DFT results

With PBE0-D3(BJ), we obtain for the gas-phase reaction ZnClI → ZnCl + I a Zn-I bond length to the leaving ligand in the reactant of 2.384 angstrom, a total bond order to the leaving ligand (Wiberg-Mayer analysis) of 0.63, a relaxed bond force constant k_relaxed for the bond that dissociates of 192 N/m, a QTAIM charge of the leaving ligand in the reactant of -0.38 e and a De (frozen fragment geometries) of 345 kJ mol⁻¹.